DFT results

When the (110) surface plane of Sr₃Al₂Ge₄ [#12] (15.8 Å film) is calculated with optB88-vdW (remark: doubtful: it includes the strain energy of another functional's geometry), the specific surface energy is 0.82 J m⁻².
When the (110) surface plane of Fe₄PtNi [#47] (6.2 Å film) is calculated with PET-OMat-S (machine-learned potential), the specific surface energy is 1.95 J m⁻².
We ran MACE-MPA-0 (machine-learned potential) on the (110) surface plane of L10 VPt (9.4 Å film) and found that its specific surface energy is 2.46 J m⁻².
We ran rev-vdW-DF2 on the (11-20) surface of Ti6Ta2Mo [P-3] (15.7 Å film) (remark: doubtful: it includes the strain energy of another functional's geometry) and found that its specific surface energy is 2.23 J m⁻².
We ran HSE12 on the (11-20) surface of RbCaCO3F [P-6m2] (5.1 Å film) (remark: doubtful: it includes the strain energy of another functional's geometry) and found that its specific surface energy is 0.39 J m⁻².
When the (112̄0) surface plane of TiCu₂Al₄ [#160] (7.0 Å film) is calculated with DFT-r2SCAN, the specific surface energy is 1.29 J m⁻².
When the (110) surface plane of Ta₂SnO₆ [#12] (10.6 Å film) is calculated with BEEF-vdW (remark: doubtful: it includes the strain energy of another functional's geometry), the specific surface energy is 0.63 J m⁻².
We ran DFT-PBEsol on the (100) surface plane of In₂GaTe₂Se [#107] (8.4 Å film) and found that its specific surface energy is 0.27 J m⁻².
When the (110) surface of Mg4GaSn5 [P4/mmm] (9.4 Å film) is calculated with DFT-r2SCAN, the specific surface energy is 0.43 J m⁻².
When the (101̄1) surface plane of indium(III) telluride (In₂Te₃) [#167] (9.2 Å film) is calculated with SevenNet-l3i5 (machine-learned potential) (remark: doubtful: the cells may differ in a second way, such as a distortion that only some of them made, so their differences needn't come from the stated change), the specific surface energy is -0.08 J m⁻².
When the (110) surface plane of RuCrP₂ [#26] (8.1 Å film) is calculated with DFT-HSE06 (remark: doubtful: it includes the strain energy of another functional's geometry), the specific surface energy is 0.05 J m⁻².
We ran DFT (LDA) on the (001) surface plane of MgTi₄O₈ [#216] (4.2 Å film) (remark: doubtful: it includes the strain energy of another functional's geometry) and found that its specific surface energy is 0.90 J m⁻².
When the (010) surface plane of AuCuSn₃ [#2] (13.8 Å film) is calculated with DFT-HSE06 (remark: doubtful: it includes the strain energy of another functional's geometry), the specific surface energy is 0.38 J m⁻².
We ran r2SCAN+D3(BJ) on the (11-20) surface of Ca2NCl [P63/mmc] (5.4 Å film) (remark: doubtful: it includes the strain energy of another functional's geometry) and found that its specific surface energy is 1.23 J m⁻².
When the (110) surface plane of Ni₈Cu [#139] (10.4 Å film) is calculated with DFT-PBEsol, the specific surface energy is 2.67 J m⁻².
We ran DFT-HSE06 on the (001) surface of scheelite-type CsTcO4 [I41/a] (10.4 Å film) and found that its specific surface energy is 0.10 J m⁻².